bare (-111) surface of the monoclinic polymorph of HfO2, ordered monolayer of the carboxylic acid C7H6O2 (R-COOH → RCOO* + H*, R = phenyl, H* on a surface anion), 2.29 × 10¹⁴ molecules/cm², 1 per cell by rev-vdW-DF2 => average number of bonds formed with the substrate 2 per molecule, average distance from the adsorbate's O to the surface Hf atoms it is bonded to 2.20 Å
bare (101)-oriented anatase TiO2 substrate, ordered monolayer of the thiol C12H10S (R-SH → RS* + H*, R = biphenyl-4-yl, H* on a surface anion), 2.58 × 10¹⁴ molecules/cm², 1 per cell by rev-vdW-DF2 => average number of bonds formed with the substrate 1 per molecule, S(molecule)–Ti(surface) bond length 2.42 Å
adsorbate-free α-Al2O3(0001), ordered monolayer of the phosphonic acid C6H7O3P (R-PO(OH)2 → RPO3H* + H*, R = phenyl, H* on a surface anion), 3.41 × 10¹⁴ molecules/cm², 2 per cell by rev-vdW-DF2 (remark: protons moved, so the layer isn't quite the equation's product; includes a rearrangement of the surface) => average number of bonds formed with the substrate 2 per molecule, average distance from the adsorbate's O to the surface Al atoms it is bonded to 1.80 Å
bare Mo(110), ordered monolayer of the thiol C6H6S (R-SH → RS* + ½ H2, R = phenyl), 4.77 molecules per nm², 2 per cell by rev-vdW-DF2 => average number of bonds formed with the substrate 3 per molecule, average distance from the adsorbate's S to the surface Mo atoms it is bonded to 2.46 Å
bare W(110) surface, ordered monolayer of the carboxylic acid C3H6O2 (R-COOH → RCOO* + ½ H2, R = ethyl), 4.72 × 10¹⁴ molecules/cm², 1 per cell by rev-vdW-DF2 => average number of bonds formed with the substrate 2 per molecule, average distance from the adsorbate's O to the surface W atoms it is bonded to 2.10 Å